DFT results

Formula	Case	Functional	Remark	Quadrupole coupling C_Q of ¹⁷O [MHz]
amorphous oxide of Ga and Zn in the atomic ratio 1:2	O atom (bonded to 1 Ga and 3 Zn; 4.00 Å from the defect) at interstitial H (charge +1; as a hydroxyl; nearest metals Zn at 2.3 Å, Zn at 2.4 Å, Ga at 2.5 Å, Zn at 2.5 Å and Zn at 2.5 Å)	HSE06 on r²SCAN geometries	such values missed their lab check; a learned potential made the glass	-3.59